Simulation summary

DD-PBE0 + transition-state theory with r²SCAN prefactors run on an O vacancy in amorphous In-Ga-Zn oxide (In:Ga:Zn = 1:2:1), 171-atom sample no. 4 (remark: a learned potential made the glass; not checked against measurements; corrected for the glass's own relaxation) finished: base-10 logarithm of the defect diffusivity in cm²/s at 100 °C, Fermi energy at the conduction band edge, with trapping at charge 0 = -30.2, base-10 logarithm of the defect diffusivity in cm²/s at 200 °C, Fermi energy at the conduction band edge, with trapping at charge 0 = -24.1, base-10 logarithm of the defect diffusivity in cm²/s at 300 °C, Fermi energy at the conduction band edge, with trapping at charge 0 = -20.2, base-10 logarithm of the defect diffusivity in cm²/s at 400 °C, Fermi energy at the conduction band edge, with trapping at charge 0 = -17.3